Br₄GeLi₂ [Fdd2] by r2SCAN+rVV10 => Li–Br nearest-neighbor distance 2.59 Å, Ge–Br nearest-neighbor distance 2.67 Å
CaO₁₄P₄Sn₃ [P2₁/c] by r2SCAN => P–O nearest-neighbor distance 1.50 Å, Sn–O nearest-neighbor distance 2.09 Å, Ca–O nearest-neighbor distance 2.30 Å
C12H24N3O12Sm [R3] by r2SCAN+rVV10 => H–O nearest-neighbor distance 0.99 Å, N–H nearest-neighbor distance 1.02 Å, H–C nearest-neighbor distance 1.09 Å, C–O nearest-neighbor distance 1.25 Å, Sm–O nearest-neighbor distance 2.37 Å
Nb2Ni3Zn [Fmmm] by r2SCAN => Ni–Zn nearest-neighbor distance 2.41 Å, distance between nearest niobium atoms 2.57 Å